First-principles data

Q: What does rSCAN give for PdPtF8 in Imm2 (remark: doubtful: it includes the strain energy of another functional's geometry)?
A: The energy of mixing from PdF4 and PtF4 in the I41md structure is -6.440 meV/atom.